According to PBEsol ΔSCF on r2SCAN+rVV10 geometries, a surface N atom (bonded to 2 H and Hf, and to O of the adsorbate; donating an H bond to O; 0.8 Å above the adsorbate-free surface's top heavy atom) beside intact adsorbed O3 on aminated (001) surface of monoclinic HfO2 with 3.8 bridging NH2 and 3.8 bridging OH groups per nm² (adsorbed at a surface density of 0.95 × 10¹⁴ per cm²) (remark: its lab check passed, but had no case like this; the surface is metastable, as it has a lower form; at best metastable, as a reacted form is lower; a bond of the surface opens) has an E_B(N 1s) (adsorbate-free surface E_vac = 0, calibrated to one experimental line) of 405.30 eV.

At the r2SCAN-D4/SMD//B3LYP-D4 with no outer waters level, the aqueous conversion of [Zr(C6H5O3)(OH)(H2O)4]²⁺ (pentagonal bipyramidal, singlet, ligand bound by 1 carbonyl O and 1 phenolic O) to [Zr(C6H5O3)(OH)(H2O)5]²⁺ (dodecahedral, singlet, ligand bound by 1 carbonyl O and 1 phenolic O) (balanced by liquid water; ligand, in any protonation state: maltolate) (remark: not checked against measurements) shows a change in standard Gibbs free energy at 25 °C of 14.5 kJ/mol.

At the r2SCAN molecular dynamics level, the recoil ejection of HCl from the surface of bare α-quartz SiO2(0001) surface, its dangling bonds closed by Si–O–Si bridges, with HCl added (7.0 per nm²) (E_recoil = 0.1972 eV applied to HCl as a whole along the outward surface normal, no covalent bond to the surface, Cl outermost, 1.44 nm² surface cell, 0 K, one trajectory) (remark: may be off, as the trajectory didn't conserve energy well) shows a polar emission angle of ClH(ClH)2 on clearing the surface of 11 degrees, a surface-parallel component of the ClH(ClH)2 translational energy at escape of 0.00 eV, a kinetic energy of the ClH(ClH)2 group about its centre of mass as it comes free of 0.10 eV, a total kinetic energy of the slab atoms at the moment the ClH(ClH)2 comes clear of 0.00 eV and a max atomic displacement (slab atoms, at the time of ClH(ClH)2 escape) of 0.45 angstrom.

According to DFT (r2SCAN), V_Si near the HfO2/Si(001) interface (3.0 Å into the Si from interface 2, the lower (001) face of Si against HfO2, at a site bonded to 4 Si) (remark: one site in one model; a broken-symmetry spin state; the same calculation in HSE06 missed its lab check) has a thermodynamic charge-state transition energy (0/-1) from the top of the silicon valence band of 0.54 eV.

At the HSE06 ΔSCF on r2SCAN geometries level, a Zn atom (neighbours O at 1.87, 1.94, 1.99 and 2.23 Å; nearest metal Zn at 2.62 Å) in amorphous In-Ga-Zn oxide (In:Ga:Zn = 2:1:2) (defect-free, quenched sample 5) (remark: not checked against measurements; a learned potential made the glass) shows a Zn 2p chemical shift in binding energy, referenced to the average of all Zn sites in the defect-free film of 0.27 eV.

According to rev-vdW-DF2 with HSE06 band edges, Ga on Zn's site in MgZn3Se4 (P-43m) (an ordered alloy, with the pure elements as reservoirs) (remark: not checked against measurements) has an E_form (E_F at midgap) of 0.26 eV and a preferred defect charge q with the electron chemical potential at mid-gap of 1 e.

At the r2SCAN with semicore states level, a Ga atom (bonded to 4 O at 1.82 to 1.89 Å) (the higher in coupling of 2 such) in amorphous In-Ga-Zn oxide (In:Ga:Zn = 1:3:2) (defect-free, quenched sample 8) (remark: such values missed their lab check; a learned potential made the glass) shows a ⁷¹Ga NMR quadrupolar coupling parameter C_Q of 16.5 MHz.

At the HSE06 ΔSCF level, an Al atom (bonded to 5 O at 1.81 to 2.01 Å; 4.0 Å from the defect's centre; at the interface) at an O vacancy with added 2 H (charge +4; 1.4 Å into the amorphous Al2O3 from the interface) in a stack of amorphous SiO2 with an amorphous Al2O3 overlayer (remark: atoms' shifts narrowly missed their lab check; one small model of the interface; includes a wider rearrangement of the stack; an unsure alignment; the passivant doesn't stay bonded at the defect; the frozen core made Al's shifts 12% off in test molecules) shows a ΔE_B(Al 2p) relative to the same atom in the defect-free system of 3.24 eV.

According to r2SCAN with HSE06 band edges, Ag on Mg's site in MgZn7Se8 (F-43m) (an ordered alloy) (remark: a further charge may be stable; this method missed its lab check) has a highest stable charge state of 0.00 e and a lower end of the stable charge-state range of -1 e.

At the PBEsol on HSE06 geometries level, a nearest-neighbor O_{N}–Ti_{Al} pair in AlN (charge -1, spin 3/2, about C1 symmetry, nucleus: Ti with 3 N at 2.06 to 2.21 Å and 1 O at 2.16 Å, part of the defect and with the most spin) (remark: transition-metal guests' couplings missed their lab check; much of the isotropic part may be the PAW potential's error; the orbital term is left out, and may be large) shows an isotropic hyperfine parameter a for ⁴⁷Ti of 4.86 MHz.

At the ωB97X-D3(BJ) level, gaseous Pt(CH3)2Cl2(CO)2 shows an electric dipole moment of 1.60 D.

At the HISS level, V_Ge near the SiO2/Si0.5Ge0.5(001) interface with Si0.5Ge0.5 coherently strained to Si (2.0 angstroms inside the Si0.5Ge0.5 from interface 2, at a site with 1 Ge and 3 Si bonds) (remark: one site in one model; one charge is only metastable; the defect moves or rebonds away from this site; not converged with the cell's size; the same calculation in HSE06 missed its lab check) shows a thermodynamic charge transition level ε(+2/+1) referenced to the Si0.5Ge0.5 valence band maximum of -0.61 eV.

At the harmonic transition-state theory on r2SCAN+rVV10//rev-vdW-DF2 level, the reaction Al(C2H5)2(CH3O)* → Al(C2H5)2* + CH3O* on Al-terminated D023-ZrAl3(110) (remark: the same calculation in rev-vdW-DF2 missed its lab check on barriers; a reactant or product has no intact minimum) shows a log10 of the forward rate constant in s⁻¹ at 200 °C of 6.7, a log10 of the forward rate constant in s⁻¹ at 300 °C of 7.7, a log10 of the forward rate constant in s⁻¹ at 400 °C of 8.4 and a log10 of the probability of reaction per surface impingement from the gas at 300 °C of 0.0.

At the DFT-PBEsol level, a single Pt adatom on Mo(110) under 1.5% of biaxial tension (remark: not checked against measurements) shows a lowest hopping diffusion barrier of 0.579 eV.

At the DFT-PBEsol level, Ti diffusion along the Σ5 (310)[001] symmetric tilt grain boundary in fcc Ir (remark: the same calculation in r2SCAN missed its lab check) shows a segregation energy from the Ir lattice interior, most stable bulk site as reference (negative = stable segregation) of -0.22 eV.

According to r2SCAN-D4//ωB97X-D3(BJ), the metathesis reaction PtHCl(CO)2 + SiH4 → PtH2(CO)2 + SiH3Cl in the gas phase (remark: not checked against measurements) has a ΔH_TS (298 K, singlet, step 1 of 2, vs. separated reactants) of 61.3 kJ/mol.

At the DFT (r2SCAN) level, a nearest-neighbor F_{O}–La_{Hf} pair in ZrHfO4 (No. 7) (polar o-phase, (001) planes stacked Hf/Zr/Hf/Zr, q = -2, O site with 2 × d(Zr–O) of 2.04–2.16 Å and 1 × d(Hf–O) of 2.13 Å) shows an atoms-in-molecules (AIM) charge of one zirconium atom 4.4 Å from the defect's center of 2.64 e, an atoms-in-molecules (AIM) charge of one hafnium atom 5.3 Å from the defect's center of 2.37 e and an atoms-in-molecules (AIM) charge of one zirconium atom 5.6 Å from the defect's center of 2.55 e.

At the r2SCAN+rVV10 with HSE06 band edges level, Y_{Ge} in Ge4SeS3 (No. 2) (ordered-alloy cell, site 2i, S coordination number 3, mean interatomic distance to these S atoms 2.44 Å) (remark: a further charge may be stable; this method missed its lab check) shows a highest stable charge state of 1 e and a lower end of the stable charge-state range of 0.00 e.

At the PBE0-D3(BJ) on r2SCAN+rVV10 geometries level, the reaction Y-O + HBr → Y-Br + H-O of one molecule with one Y-O bond in amorphous Y2O3 (at one 2.2 Å bond picked as typical, with the attacked Y bonded to 6 O, and the leaving O to 4 Y at angles of 104°, 106° and 134° to the bond) (remark: a learned potential made the glass) shows a calculated band gap E_g at Γ of the pristine host (no molecule present) of 5.94 eV.

According to HSE06 on r2SCAN geometries, an In atom (bonded to 6 O; 3.68 Å from the defect) at an O vacancy holding one H (charge +1; as H on metal; the missing O was bonded to 1 In and 2 Zn; nearest metals Zn at 1.9 Å, Zn at 2.0 Å, In at 2.3 Å, Zn at 2.8 Å and Zn at 3.1 Å) in amorphous multicomponent oxide with In, Ga and Zn cations in a mole ratio of 5:1:6 (remark: such values missed their lab check, which had only other elements; a learned potential made the glass; includes a lasting rearrangement of the glass) has a ¹¹⁵In C_Q of -87 MHz.

At the DFT (r2SCAN) level, missing O atom near the interface of a GeO2 film on Ge(111) (d = 0.6 Å into a-GeO2 from interface 1, 2 Ge nearest neighbors, E_F − E_V(Ge) = 0, O2-molecule chemical potential) (remark: one site in one model; not checked against measurements) shows an E_form(q = +1) of 4.33 eV, an E_form(q = 0) of 2.84 eV, an E_form(q = -1) of 3.59 eV and an E_form(q = -2) of 4.40 eV.

According to LAK ΔSCF on r2SCAN geometries, a Ga atom (neighbours O at 1.83, 1.84, 2.00 and 2.18 Å; H at 1.63 Å; nearest metal Ga at 2.93 Å; 1.63 Å from the defect) at an O vacancy holding two H (charge 0; as two H on metals; the missing O was bonded to 2 Ga and 1 Zn; nearest metals Zn at 1.7 Å, Ga at 2.3 Å, Ga at 2.3 Å, Zn at 3.4 Å and Ga at 3.4 Å) in non-crystalline Ga-Zn oxide of metal composition Ga:Zn = 1:2 (remark: not checked against measurements; a learned potential made the glass) has a Ga 2p chemical shift in binding energy, referenced to the average of all Ga sites in the defect-free film of 0.10 eV.

At the HSE06 on r2SCAN geometries level, an O atom (bonded to 1 In and 2 Ga; 3.39 Å from the defect) at an O vacancy holding one H (charge -1; as H on metal; the missing O was bonded to 1 In, 2 Ga and 1 Zn; nearest metals Ga at 1.7 Å, Zn at 2.1 Å, In at 2.3 Å, Ga at 2.6 Å and Ga at 3.4 Å) in amorphous In-Ga-Zn oxide (In:Ga:Zn = 1:4:1) (remark: such values missed their lab check; a learned potential made the glass; metals trap two of the electrons, and in HSE06 such forms are almost never as stable as charge +1; includes a lasting rearrangement of the glass) shows a ¹⁷O C_Q of 5.42 MHz.

According to RPBE ΔSCF on r2SCAN+rVV10 geometries, a surface Ti atom (bonded to H and 10 Ti; 0.2 Å below the adsorbate-free surface's top heavy atom) beside reacted acetylacetone (enol) (split into C5H7O (on Ti), O (on Ti) and H (on Ti)) on clean Ti(0001) surface (adsorbed at a surface density of 0.84 × 10¹⁴ per cm²) (remark: its lab check passed, but had no case like this; other products may be lower) has a BE(Ti 2p3/2) relative to the Fermi edge with single-line experimental calibration of 453.53 eV and a ΔE_B(Ti 2p3/2) relative to the substrate line of -0.20 eV.

According to PBEsol on rescaled r2SCAN geometries, an isolated 0.47 nm thick (01-11) slab of Ta2N (No. 164) (slab of 6 atomic planes cleaved to leave Ta 0.18 Å above the underlying N plane on each face, conduction along [11-2-3] at 300 K) (remark: not checked against measurements; very sensitive to the Fermi level) has a ballistic conductance per unit width at E − E_F = -0.2 eV of 2.39 G₀/nm, a ballistic conductance per unit width at E − E_F = -0.1 eV of 2.97 G₀/nm, a ballistic conductance per unit width at E − E_F = +0.1 eV of 6.26 G₀/nm and a ballistic conductance per unit width at E − E_F = +0.2 eV of 6.88 G₀/nm.

At the transition-state theory on HSE06-D3(BJ)//r2SCAN+rVV10 with a CCSD(T) cluster correction level, the etch step (*Ge)2(*GeBr)GeBr + H2O(g) + H2O(g) → (*Ge)2(*GeBr)Ge(OH) + HBr(g) + H2O(g) (H2O replacing Br, with a second H2O as the proton's relay) on Br-terminated Ge(100)-(2×1) (one Br per dimer atom) (periodic slab with a lateral area of 1.28 nm²) (remark: r2SCAN+rVV10 missed its lab check on barriers; the products lie above the transition state; the saddle may be that of another motion) shows a decadic logarithm of the barrier-crossing rate constant in s⁻¹ from the adsorbed state at 25 °C of -9.4, a decadic logarithm of the barrier-crossing rate constant in s⁻¹ from the adsorbed state at 250 °C of -0.7 and a decadic logarithm of the barrier-crossing rate constant in s⁻¹ from the adsorbed state at 600 °C of 3.9.

According to r2SCAN with semicore states, an O atom (bonded to 3 In at 2.12 to 2.16 Å) in non-crystalline In-Zn oxide of metal composition In:Zn = 1:1 (quenched structure 7, no defects) (remark: such values missed their lab check; a learned potential made the glass) has a ¹⁷O C_Q of 4.60 MHz.

According to hybrid DFT (HSE06), a nearest-neighbor Li_{Ga}–H_{i} pair in GaN (charge +1, spin 1, about Cs symmetry, nucleus: H with 1 N at 1.02 Å, part of the defect, 2.79 Å from the atom with the most spin) has an A_iso(¹H) of 0.69 MHz, an electron–nuclear dipolar coupling A_dip of ¹H (A∥ = A_iso + 2A_dip) of 1.59 MHz and a N↑ − N↓ in the atom's Voronoi cell of 0.006 electrons.

According to DFT (r2SCAN), interstitial carbon (C_{i}) diffusion in V2N (No. 162) (on the way C takes a site of N and pushes that atom out, at the highest saddle for diffusion along [001], C next to 6 V, host N displaced off the lattice sites) has a minimum C-V distance of 1.98 angstrom and an off-centre distance of carbon from the closest ideal nitrogen site (vacated) of 0.09 angstrom.

At the ωB97M-V//r2SCAN+rVV10 level, Cl2 on hydroxylated β-Ga2O3(010) with 5.8 μ1-OH and 5.8 bridging OH per nm² (non-dissociative adsorption, θ = 0.73 nm⁻²) (remark: not checked against measurements) shows an E_slab+ads − E_slab − E_ads,free of -0.17 eV.

According to r2SCAN on r2SCAN+rVV10 geometries, a surface O atom (bonded to 2 Al, and to Zr of the adsorbate; 0.2 Å above the adsorbate-free surface's top heavy atom; one of 2 alike) beside reacted ZrCl4 (split into Cl3Zr (on Al and O) and Cl (on Al)) on bare amorphous Al2O3 substrate (adsorbed at a surface density of 0.90 × 10¹⁴ per cm²) (remark: one small patch, and a learned potential made the glass; other products may be lower) has an O Bader charge (ground state) of -1.53 e, a QTAIM charge of O in the presence of the core hole, including the hole's charge of -0.89 e and a full span of initial-state O 1s XPS shifts within the set of like atoms (highest − lowest) of 0.17 eV.

According to PBEsol on HSE06 geometries, Hg on Si's site in zinc-blende SiGe (F-43m) (an ordered alloy, charge -1, spin 1/2, about Cs symmetry, nucleus: Ge with 3 Si at 2.37 to 2.38 Å and 1 Hg at 2.63 Å, with the most spin) (remark: sensitive to the k-mesh; the isotropic part lacks core polarization) has an a_iso(⁷³Ge) of -28.2 MHz and a ⁷³Ge dipolar hyperfine constant T (A∥ = a_iso + 2T) of -11.0 MHz.